Computed values

crystal; case; functional; remark; result
addition WO₂Cl₂(g) + H₂S(g) → WO(OH)(SH)Cl₂(g); -; ωB97M-V//ωB97X-D3(BJ); not checked against measurements; "reaction enthalpy at 298 K -12.1 kJ/mol; Gibbs energy of reaction at 100 °C and 1 bar 43.4 kJ/mol; Gibbs energy of reaction at 200 °C and 1 bar 58.2 kJ/mol; Gibbs energy of reaction at 300 °C and 1 bar 72.7 kJ/mol; Gibbs energy of reaction at 400 °C and 1 bar 87.0 kJ/mol"
gas-phase abstraction Si(CH3)3(N(CH3)2) + O → Si(CH3)3(N(CH2)(CH3)) + OH; -; ωB97M-V//ωB97X-D3(BJ); -; "reaction enthalpy at 298 K -52.6 kJ/mol; Gibbs energy of reaction at 100 °C and 1 bar -64.9 kJ/mol; Gibbs energy of reaction at 200 °C and 1 bar -68.6 kJ/mol; Gibbs energy of reaction at 300 °C and 1 bar -72.4 kJ/mol; Gibbs energy of reaction at 400 °C and 1 bar -76.3 kJ/mol"
the gas-phase abstraction RhCl3 + GeH3 → RhCl2 + GeH3Cl; -; ωB97M-V//ωB97X-D3(BJ); "this method missed its lab check on transition metals' reaction enthalpies; a ground state's spin is unsure"; "reaction enthalpy at 298 K -221.5 kJ/mol; Gibbs energy of reaction at 100 °C and 1 bar -218.2 kJ/mol; Gibbs energy of reaction at 200 °C and 1 bar -217.2 kJ/mol; Gibbs energy of reaction at 300 °C and 1 bar -216.2 kJ/mol; Gibbs energy of reaction at 400 °C and 1 bar -215.2 kJ/mol"
gas-phase abstraction Mo((CH3)3CN)2Cl2 + H → Mo(CH3C(CH2)(CH3)N)((CH3)3CN)Cl2 + H2; -; ωB97M-V//ωB97X-D3(BJ); "this method missed its lab check on transition metals' reaction enthalpies; a species has a lower, rearranged form"; "reaction enthalpy at 298 K -2.5 kJ/mol; Gibbs energy of reaction at 100 °C and 1 bar -13.7 kJ/mol; Gibbs energy of reaction at 200 °C and 1 bar -17.0 kJ/mol; Gibbs energy of reaction at 300 °C and 1 bar -20.4 kJ/mol; Gibbs energy of reaction at 400 °C and 1 bar -23.9 kJ/mol"
gas-phase ligand exchange between InF₃ and SiH₂Cl₂ to form InHF₂ and SiHCl₂F; -; ωB97M-V//ωB97X-D3(BJ); not checked against measurements; "reaction enthalpy at 298 K -131.5 kJ/mol; Gibbs energy of reaction at 100 °C and 1 bar -134.4 kJ/mol; Gibbs energy of reaction at 200 °C and 1 bar -135.5 kJ/mol; Gibbs energy of reaction at 300 °C and 1 bar -136.7 kJ/mol; Gibbs energy of reaction at 400 °C and 1 bar -138.0 kJ/mol"
the gas-phase ligand exchange AlH2(CH3) + SiH4 → AlH3 + SiH3CH3; -; ωB97M-V//ωB97X-D3(BJ); not checked against measurements; "reaction enthalpy at 298 K 3.7 kJ/mol; Gibbs energy of reaction at 100 °C and 1 bar 8.1 kJ/mol; Gibbs energy of reaction at 200 °C and 1 bar 8.9 kJ/mol; Gibbs energy of reaction at 300 °C and 1 bar 9.6 kJ/mol; Gibbs energy of reaction at 400 °C and 1 bar 10.3 kJ/mol"
protonolysis reaction Si(CH₃)(NH₂)₃(g) + NH₃(g) → Si(NH₂)₄(g) + CH₄(g); -; ωB97M-V//ωB97X-D3(BJ); -; "reaction enthalpy at 298 K -72.8 kJ/mol; Gibbs energy of reaction at 100 °C and 1 bar -61.3 kJ/mol; Gibbs energy of reaction at 200 °C and 1 bar -58.3 kJ/mol; Gibbs energy of reaction at 300 °C and 1 bar -55.3 kJ/mol; Gibbs energy of reaction at 400 °C and 1 bar -52.2 kJ/mol"
gas-phase ligand exchange between ScH₂Br and SiH₄ to form ScH₃ and SiH₃Br; -; PW6B95-D3(BJ)//ωB97X-D3(BJ); not checked against measurements; reaction enthalpy at 298 K 150.6 kJ/mol
the gas-phase protolysis Al(CH3O)2(CH3) + CH3OH → Al(CH3O)3 + CH4; -; CCSD(T)//ωB97X-D3(BJ); -; reaction enthalpy at 298 K -129.5 kJ/mol
protonolysis reaction SiBr(NH₂)₃(g) + NH₃(g) → Si(NH₂)₄(g) + HBr(g); -; ωB97M-V//ωB97X-D3(BJ); -; "reaction enthalpy at 298 K 34.4 kJ/mol; Gibbs energy of reaction at 100 °C and 1 bar 43.6 kJ/mol; Gibbs energy of reaction at 200 °C and 1 bar 45.8 kJ/mol; Gibbs energy of reaction at 300 °C and 1 bar 47.8 kJ/mol; Gibbs energy of reaction at 400 °C and 1 bar 49.6 kJ/mol"
the gas-phase protolysis B(CH3)(NH2)2 + NH3 → B(NH2)3 + CH4; -; CCSD(T)//ωB97X-D3(BJ); -; reaction enthalpy at 298 K -70.5 kJ/mol
gas-phase reaction CoCp2 + SiCl(OSiH3)3 → CoCpCl + Si(OSiH3)3(cyclo[CHCHCHCHCH]); "second reactant: a molecular model of a chloride; surface modeled: silica"; r2SCAN-D4//ωB97X-D3(BJ); not checked against measurements; reaction enthalpy at 298 K 110.9 kJ/mol
gas-phase abstraction Ru(dmbd)(CO)3 + F → Ru(CH3C(CH2)C(CH2)CH2)(CO)3 + HF; dmbd: 2,3-dimethylbutadiene; r2SCAN-D4//ωB97X-D3(BJ); the same calculation in ωB97M-V missed its lab check on transition metals' reaction enthalpies; reaction enthalpy at 298 K -187.7 kJ/mol
the gas-phase ligand exchange VOCl3 + AlH(CH3)2 → VH(O)Cl2 + Al(CH3)2Cl; -; r2SCAN-D4//ωB97X-D3(BJ); not checked against measurements; reaction enthalpy at 298 K -25.5 kJ/mol
the gas-phase protolysis RhHF5 + H2 → RhH2F4 + HF; -; ωB97M-V//ωB97X-D3(BJ); "this method missed its lab check on transition metals' reaction enthalpies; a species has a lower, rearranged form; a species is a high-lying quartet, not what would really form"; "reaction enthalpy at 298 K -91.7 kJ/mol; Gibbs energy of reaction at 100 °C and 1 bar -103.5 kJ/mol; Gibbs energy of reaction at 200 °C and 1 bar -106.9 kJ/mol; Gibbs energy of reaction at 300 °C and 1 bar -110.5 kJ/mol; Gibbs energy of reaction at 400 °C and 1 bar -114.1 kJ/mol"
the gas-phase reaction MoH2Cp2 + Si(OCH3)(OSiH3)3 → MoH2(CH3O)Cp + Si(OSiH3)3(cyclo[CHCHCHCHCH]); "second reactant: a molecular model of a methoxy group; surface modeled: silica"; ωB97M-V//ωB97X-D3(BJ); not checked against measurements; "reaction enthalpy at 298 K 229.0 kJ/mol; Gibbs energy of reaction at 100 °C and 1 bar 224.4 kJ/mol; Gibbs energy of reaction at 200 °C and 1 bar 222.9 kJ/mol; Gibbs energy of reaction at 300 °C and 1 bar 221.3 kJ/mol; Gibbs energy of reaction at 400 °C and 1 bar 219.6 kJ/mol"